First-principles data

According to HSE06, B on Mg's site next to B on Mg's site in MgO (space group Fm-3m) (charge -1, spin 1/2, about C2v symmetry, nucleus: Mg with 6 O at 2.03 to 2.18 Å, 2.67 Å from the atom with the most spin, mean of 4 alike) (remark: the isotropic part lacks core polarization) has an A_iso(²⁵Mg) of 0.97 MHz and a b(²⁵Mg) = (A∥ − a)/2 of 0.11 MHz.